KSn2SbTe (space group R3m); r²SCAN+rVV10; enthalpy of formation -0.43 eV per atom
OsPb₂H₆ (space group Fm3̄m); r²SCAN+rVV10; enthalpy of formation 0.11 eV per atom
TeO₂Cl₂ (space group Cmce); r²SCAN+D4; enthalpy of formation -0.74 eV per atom
Sc₂TcAu (space group Fm3̄m); DFT (LDA); enthalpy of formation -0.55 eV per atom